Computed values

Ru substitution for Si at the (114)[1-10] symmetric tilt GB in C11b-type MoSi₂, substituting for Si 0.7 Å from the boundary plane, one solute atom per 0.81 nm² / r2SCAN (remark: not checked against measurements; may not be fully relaxed) / impurity segregation energy with respect to a substitutional lattice site in bulk MoSi₂ (negative if bound): -2.84 eV
Co substituting for Si at the coincidence interface of tetragonal MoSi2(110) with β-Si3N4(0001), one solute atom per 0.53 nm², matched at 3:1 surface cells, rotated by 29.9°, Si3N4 strained by 3.1% and 2.8% / RPBE (remark: not checked against measurements; an idealized interface, with no sites tried inside the Si3N4) / solute segregation energy to the energetically preferred site from a substitutional site in bulk MoSi₂ (negative if bound): -1.17 eV
Ru substituting for Mo at the coincidence interface of tetragonal MoSi₂(110) with Ti-terminated TiN(111), one solute atom per 0.71 nm², matched at 4:9 surface cells, rotated by 0.1°, TiN strained by 0.9% and 0.6% / RPBE (remark: not checked against measurements; an idealized interface, with no sites tried inside the TiN) / solute segregation energy to the energetically preferred site from a substitutional site in bulk MoSi₂ (negative if bound): -0.83 eV
P substituting for Mo at the coincidence interface of tetragonal MoSi2(110) with Ti(0001), substituting on the most open Mo site, one solute atom per 0.71 nm², matched at 4:9 surface cells, rotated by 0.1°, Ti strained by 2.8% and 2.5% / r2SCAN (remark: not checked against measurements; an idealized interface, with no sites tried inside the Ti) / impurity segregation energy with respect to a substitutional lattice site in bulk MoSi₂ (negative if bound): -5.23 eV